First-principles data

crystal, space group, method, remark, result
TiCu3Au2, P63/mmc, DFT (r2SCAN), -, calculated density 12.07 g cm⁻³; decomposition energy (negative if stable) 168 meV/atom; cohesive energy per atom 3.95 eV/atom; total density of states (TDOS) at EF 0.50 per eV per atom
FeAuF5, C2/c, r2SCAN+rVV10, -, calculated density 5.82 g cm⁻³; decomposition energy (negative if stable) 79 meV/atom; cohesive energy per atom 3.76 eV/atom
FeRhO2(SO4), P21/c, r2SCAN+U+rVV10, the magnetic order is undecided, site magnetic moment (max.) 3.79 Bohr magnetons; magnetization 0.06 T; magnitude of the spin polarization at the Fermi level 92 %; energy by which FM order is favored over the best competing order -7 meV per magnetic atom
Ir4Si3, I4/mmm, DFT (r2SCAN), the magnetic order is undecided, net magnetization 0.00 μB per atom